rhombohedral Sc$_{8}$As$_{3}$PTe$_{3}$ [R$\bar{3}$m], neutral scandium-site vacancy (5-fold site), 30-atom cell, μ$_{i}$ = μ$_{i}$(pure element); r2SCAN+SOC (remark: doubtful: it includes the strain energy of another functional's geometry); ΔE$_{f}$: 2.18 eV
trigonal Ti$_{2}$AgCu$_{3}$ [P3m1]; MACE-MPA-0 (machine-learned potential); average volume per atom: 14.7 A^3/atom
Ta$_{2}$CS$_{2}$, neutral sulfur-site vacancy in a sheet, 35-atom cell, μ$_{i}$ = μ$_{i}$(pure element); HSE06 (remark: doubtful: it includes the strain energy of another functional's geometry); ΔE$_{f}$: 2.20 eV
monoclinic ZrNbNiP [P2$_{1}$/m], (010)-oriented surface, 5.3 Å thick; r2SCAN+rVV10; average DOS within approximately ±0.2 eV of the Fermi level: 0.930 states/eV per atom
monoclinic Cu$_{2}$TeSe$_{3}$ [Cc], (010)-oriented surface, 11.4 Å thick; r2SCAN+SOC (remark: doubtful: it includes the strain energy of another functional's geometry); γ$_{surf}$: 0.19 J m⁻²
tetragonal Pd$_{5}$SnSe$_{2}$ [I4/mmm]; rev-vdW-DF2; average DOS within approximately ±0.4 eV of the Fermi level: 0.456 states/eV per atom
tetragonal Sc$_{2}$NbSi$_{2}$ [P4/mbm], hafnium on the scandium site, substitution level 1/12; r2SCAN; cell length a: 6.887 Å; c: 3.770 Å; average bond length at the dopant site (6 nearest neighbors): 2.780 Å; ΔV$_{atom}$/V$_{atom}$: -0.378 %
In3Ga2AlN6 [R3]; PET-OMAD-S (machine-learned potential); elastic stiffness constant C$_{44}$: 57.73 GPa; polycrystalline Poisson's ratio ν (Hill average): 0.306; H$_{V}$ (empirical estimate): 10.35 GPa
trigonal GaAl$_{3}$N$_{2}$P$_{2}$ [P3m1]; HISS; calculated band gap E$_{g}$: 0.47 eV
La2Pd2Si3Ge [Amm2]; HSE06; formation enthalpy: -0.98 eV/atom
orthorhombic TaNiP [Pnma], (100)-oriented surface, 6.0 Å thick; PBEsol; calculated band gap E$_{g}$: 0.00 eV
Ti2VSi2Ge [Cmmm], (010) surface, 12.8 Å film; r2SCAN; γ$_{surf}$: 1.07 J m⁻²
tetragonal Hf$_{2}$CrSi$_{2}$ [P4/mbm]; SevenNet-0 (machine-learned potential) (remark: doubtful: the cell is unstable against strain in DFT); compression modulus: 157 GPa
Mg2CdZnSe4 [P3m1], (11-20) surface, 6.3 Å film; HSE06; average nearest-neighbor distance ⟨d$_{NN}$⟩: 2.492 Å; geometric slab thickness excluding atomic radii: 4.638 Å; shortest interatomic distance: 2.390 Å
orthorhombic LiH$_{2}$SeI [Pmma], neutral iodine-site vacancy, 40-atom cell, μ$_{i}$ = μ$_{i}$(pure element); MACE-MPA-0 (machine-learned potential); ΔE$_{f}$: 1.59 eV
tetragonal Ca$_{2}$Pt$_{3}$CuAl$_{4}$ [P$\bar{4}$m2], neutral calcium-site vacancy, 30-atom cell, μ$_{i}$ = μ$_{i}$(pure element); PBEsol (remark: doubtful: it relaxed to a cell whose proportions differ from the given one's by over 8%); ΔE$_{f}$: 3.30 eV
orthorhombic BeGeN$_{2}$ [Pna2$_{1}$], (010)-oriented surface, 11.8 Å thick; HSE06; γ$_{surf}$: 2.10 J m⁻²
cubic MgInCl$_{3}$ [Pm$\bar{3}$m], neutral chlorine-site vacancy, 40-atom cell, μ$_{i}$ = μ$_{i}$(pure element); r2SCAN; ΔE$_{f}$: 4.55 eV
trigonal CaY$_{2}$Te$_{3}$ [P$\bar{3}$m1], (11$\bar{2}$0)-oriented surface, 8.7 Å thick; r2SCAN; average nearest-neighbor distance ⟨d$_{NN}$⟩: 3.028 Å; geometric slab thickness excluding atomic radii: 7.066 Å; shortest interatomic distance: 2.923 Å
trigonal InAl$_{3}$N$_{2}$P$_{2}$ [P3m1], (11$\bar{2}$0)-oriented surface, 7.0 Å thick; HSEsol; ionization energy: 5.47 eV
trigonal Ti$_{3}$WAl$_{2}$C$_{2}$ [P3m1], (11$\bar{2}$0)-oriented surface, 6.0 Å thick; PBEsol; γ$_{surf}$: 2.80 J m⁻²
Hf$_{2}$S$_{3}$Te, neutral sulfur-site vacancy (site 1 of 3) in a sheet, 36-atom cell, μ$_{i}$ = μ$_{i}$(pure element); PBEsol; ΔE$_{f}$: 3.56 eV
Li2O [Fm-3m], Mn substituting for Li, 1 in 32; r2SCAN (remark: doubtful); total spin moment per cell: 4 Bohr magnetons
VCu4Ru4 [I4/mmm]; LDA; average DOS within approximately ±0.4 eV of the Fermi level: 0.908 states/eV per atom